| crystal | system | functional | remark | electron work function [eV] |
|---|---|---|---|---|
| Zr4S5Te2Se | sheet | DFT (PBEsol) | doubtful | 5.2 |